DFT results

Mn3Si in Fm-3m, Cr substituting for Si, 1 in 8 / PBEsol+DMFT / largest persistent d-electron local moment in the paramagnet 3.111 Bohr magnetons / largest instantaneous d-shell magnetic moment 3.378 Bohr magnetons
YCoRuGe2 (100) in I-4m2, slab thickness = 4.0 Å / PBEsol+DMFT / largest persistent d-electron local moment in the paramagnet 0.591 Bohr magnetons / largest instantaneous d-shell magnetic moment 1.509 Bohr magnetons / effective mass enhancement 1.607
NiCu8 in I4/mmm / PBEsol+DMFT / largest persistent d-electron local moment in the paramagnet 0.098 Bohr magnetons / largest instantaneous d-shell magnetic moment 0.959 Bohr magnetons / effective mass enhancement 1.161
RhSbSe4 in C2/m / PBEsol+DMFT / largest persistent d-electron local moment in the paramagnet 0.000 Bohr magnetons / largest instantaneous d-shell magnetic moment 1.201 Bohr magnetons
ScNbCo2Sb2 in Pmn21 / PBEsol+DMFT / largest persistent d-electron local moment in the paramagnet 0.028 Bohr magnetons / largest instantaneous d-shell magnetic moment 1.720 Bohr magnetons
FeCo4Sb4 in I4/m / PBEsol+DMFT / largest persistent d-electron local moment in the paramagnet 2.151 Bohr magnetons / largest instantaneous d-shell magnetic moment 2.483 Bohr magnetons
Zr4CoP in P4/mcc, substitutional aluminum impurity at the cobalt site, substitution level 1/4 / PBEsol+DMFT / largest persistent d-electron local moment in the paramagnet 0.165 Bohr magnetons / largest instantaneous d-shell magnetic moment 1.467 Bohr magnetons
Ni3Cu3S8 in R-3m, substitutional lithium impurity at the copper site (6-fold site), substitution level 1/6 / PBEsol+DMFT / largest persistent d-electron local moment in the paramagnet 0.119 Bohr magnetons / largest instantaneous d-shell magnetic moment 1.123 Bohr magnetons